Q: What does HSEsol+SOC give for Mg₃YScCo₂ intermetallic (No. 12) (remark: doubtful: it includes the strain energy of another functional's geometry)?
A: The mixing energy relative to Mg₃Y₂Co₂ and Mg₃Sc₂Co₂ in the Cmmm structure is 14.23 meV atom⁻¹.

Q: What does HSEsol+SOC give for Mg6YSc3Co4 (Cm) (remark: doubtful: it includes the strain energy of another functional's geometry)?
A: The mixing energy relative to Mg₃Y₂Co₂ and Mg₃Sc₂Co₂ in the Cmmm structure is 9.892 meV atom⁻¹.